Computed values

| compound | theory | remark | energy required to break the bond at T = 0 K [eV] |
|---|---|---|---|
| cleavage of the Cr(CO)4–C2H4 bond in gas-phase Cr(C2H4)(CO)4 | r2SCAN-D4//ωB97X-D3(BJ) | not checked against measurements | 1.51 |